DFT-r2SCAN run on O_i near the amorphous SiO2/amorphous InGaZnO4 interface, model 2, distance to interface 2 = 1.9 Å, in a-SiO2, CN(O) = 1 at q = +1, CN(In) = 1 and CN(Si) = 1 at q = -2 (remark: one site in one model; shallow levels aren't counted; includes a wider rearrangement of the stack; the defect moves or rebonds away from this site) finished: energetically favored charge state with the Fermi level at the top of the valence band of amorphous InGaZnO4 = 1 e, most stable charge state when EF lies at the CBM of a-InGaZnO4 = -2 e
TASK run on Al vacancy with added H near the amorphous Al2O3/amorphous InGaZnO4 interface, 1.8 angstroms inside the Al2O3 (amorphous) from interface 1 (remark: one site in one model; shallow levels aren't counted; the passivant doesn't stay bonded at the defect; its depth differs with its charge) finished: energetically favored charge state with the Fermi level at the top of the valence band of amorphous InGaZnO4 = 0.00 e, most stable charge state when EF lies at the CBM of a-InGaZnO4 = -2 e